Simulation summary

[r2SCAN meta-GGA] Cd5S4Se(11-20) surface (R-3m), 3.8 Å film: surface energy = 0.51 J/m2
[r2SCAN meta-GGA] Cd5HgSeTe5 (P3m1), Sb_Hg, 1 in 4 (remark: doubtful: the moment doesn't fit the electron count, so bands are partly filled on this k-mesh): net spin moment of the cell = 0.778 μB, largest spin moment on one atom = 0.323 μB
[DFT (PBEsol)] Ba9Ge4O (C2/m) (remark: doubtful: it relaxed to a cell whose proportions differ from the given one's by over 8%): density of states within about 0.4 eV of the Fermi level = 0.480 states/eV per atom
[HSE06 hybrid DFT] Y2Ir3GaSi4 (P-4m2), Ga_Ir^0 (5-fold site), 30-atom cell, from the pure elements (remark: doubtful: it includes the strain energy of another functional's geometry): formation energy = 1.68 eV
[r2SCAN+rVV10] TiNi2Cu(110) surface (P4/mmm), 10.7 Å film: density of states within about 0.2 eV of the Fermi level = 0.419 states/eV per atom
[HSE06 hybrid DFT] Sr2ZrAlO6 (Fm-3m), v_Sr^0, 30-atom cell: density of states within about 0.4 eV of the Fermi level = 0.444 states/eV per atom
[DFT-LDA] As2Se3 (arsenic(III) selenide) (C2/m), Ru_As (6-fold site), 1 in 12 (remark: doubtful: it includes the strain energy of another functional's geometry): substitution energy = -0.06 eV
[TPSS] AlB2-type molybdenum diboride: density of states within about 0.4 eV of the Fermi level = 0.500 states/eV per atom
[r2SCAN meta-GGA] Zr3CoBi(010) surface (P2_1/m), 7.9 Å film: mean distance to the nearest neighbour = 2.548 Å, distance between the film's outermost nuclei = 6.395 Å, shortest distance between two atoms = 2.219 Å
[r2SCAN meta-GGA] TaSiP, (100) slab, about 8 Å thick (on the ordered crystal's own axes), with Nb for the outermost Ta: density of states within about 0.2 eV of the Fermi level = 0.386 states/eV per atom
[DFT-LDA] α-TiCr2, Ga_Ti, 1 in 8: density of states within about 0.4 eV of the Fermi level = 0.809 states/eV per atom
[HSE06 hybrid DFT] Y5Ge3 (P63/mcm), Sn substituting for Ge, 1 in 12: substitution energy = 0.30 eV